- Nb3S4 (P63/m), at 300 K: r2SCAN meta-GGA frequency ω at which the normalized cumulative κ_L reaches 50% 79 cm⁻¹, frequency ω at which the normalized cumulative κ_L reaches 90% 142 cm⁻¹
- Li4SrBi2 (No. 166), at 300 K: r2SCAN meta-GGA frequency ω at which the normalized cumulative κ_L reaches 50% 38 cm⁻¹, frequency ω at which the normalized cumulative κ_L reaches 90% 70 cm⁻¹
- LiLa(CO3)2 (C2/c), at 300 K: r2SCAN meta-GGA frequency ω at which the normalized cumulative κ_L reaches 50% 55 cm⁻¹, frequency ω at which the normalized cumulative κ_L reaches 90% 174 cm⁻¹
- SbSiTe3 (No. 148), at 600 K: r2SCAN+rVV10 frequency ω at which the normalized cumulative κ_L reaches 50% 27 cm⁻¹, frequency ω at which the normalized cumulative κ_L reaches 90% 70 cm⁻¹
- Na2TiO3 (No. 15), at 600 K: r2SCAN meta-GGA frequency ω at which the normalized cumulative κ_L reaches 50% 79 cm⁻¹, frequency ω at which the normalized cumulative κ_L reaches 90% 357 cm⁻¹
- Cs2LiLa(BO3)2 (No. 57), at 300 K: r2SCAN meta-GGA frequency ω at which the normalized cumulative κ_L reaches 50% 38 cm⁻¹, frequency ω at which the normalized cumulative κ_L reaches 90% 262 cm⁻¹
- InGeS3 (No. 162), at 600 K: r2SCAN+rVV10 frequency ω at which the normalized cumulative κ_L reaches 50% 39 cm⁻¹, frequency ω at which the normalized cumulative κ_L reaches 90% 102 cm⁻¹
- CaBe2P2 (No. 164), at 600 K: r2SCAN meta-GGA frequency ω at which the normalized cumulative κ_L reaches 50% 146 cm⁻¹, frequency ω at which the normalized cumulative κ_L reaches 90% 268 cm⁻¹